First-principles data

With DFT-r2SCAN, we obtain for a Ga atom (bonded to 4 O; 3.07 Å from the defect) at interstitial H (charge -1; as H on metal; nearest metals Ga at 1.7 Å, Zn at 1.7 Å, Zn at 2.8 Å, Ga at 3.1 Å and Zn at 3.2 Å) in non-crystalline InGaZnO₄ (remark: not checked against measurements; a learned potential made the glass; usually not the lowest form at this charge; without the cell's charged background, about 0.2 eV higher per unit of positive charge; with the core hole its sign may differ) an initial-state Ga 1s core-level shift (CLS) from the mean Ga binding energy in the defect-free film of -0.43 eV and an initial-state contribution to the Ga 1s binding energy shift, referenced to the same atom with no defect present of -0.01 eV.
Calculations on a Ga atom (neighbours O at 1.84, 1.88, 1.94, 1.99 and 2.08 Å; nearest metal Ga at 2.84 Å) in amorphous phase of In-Ga-Zn-O with 1:3:2 cation stoichiometry (defect-free, melt-quenched sample 3) with DFT-r2SCAN (remark: not checked against measurements; a learned potential made the glass) yield an initial-state Ga 1s core-level shift (CLS) from the mean Ga binding energy in the defect-free film of 0.16 eV.
With DFT-r2SCAN, we obtain for a Ga atom (bonded to 4 O; to 5 O without the defect; 2.38 Å from the defect) at interstitial H (charge +1; as a hydroxyl; nearest metals Ga at 2.4 Å, In at 2.7 Å, In at 2.8 Å, Ga at 3.1 Å and Ga at 3.3 Å) in amorphous In-Ga oxide (In:Ga = 1:1) (remark: not checked against measurements; a learned potential made the glass; without the cell's charged background, about 0.2 eV higher per unit of positive charge; with the core hole its sign may differ) an initial-state Ga 1s core-level shift (CLS) from the mean Ga binding energy in the defect-free film of 0.02 eV and an initial-state contribution to the Ga 1s binding energy shift, referenced to the same atom with no defect present of 0.30 eV.
With DFT-r2SCAN, we obtain for a Ga atom (bonded to 4 O; 2.61 Å from the defect) at interstitial H (charge +1; as a hydroxyl; nearest metals In at 2.3 Å, In at 2.5 Å, In at 2.6 Å, Ga at 2.6 Å and In at 3.2 Å) in amorphous phase of In-Ga-Zn-O with 5:1:3 cation stoichiometry (remark: not checked against measurements; a learned potential made the glass; without the cell's charged background, about 0.2 eV higher per unit of positive charge; with the core hole its sign may differ) an initial-state Ga 1s core-level shift (CLS) from the mean Ga binding energy in the defect-free film of -0.07 eV and an initial-state contribution to the Ga 1s binding energy shift, referenced to the same atom with no defect present of 0.08 eV.